Cu6MgO8 in Fm-3m was studied in r2SCAN, where its per-atom electron population of the occupied Cu(3d) states equals 9.2, its barycentre of the filled part of the Cu 3d band referenced to the Fermi energy equals -3.39 eV, its per-atom electron population of the occupied O(2p) states equals 5.1 and its barycentre of the filled part of the O 2p band referenced to the Fermi energy equals -4.31 eV.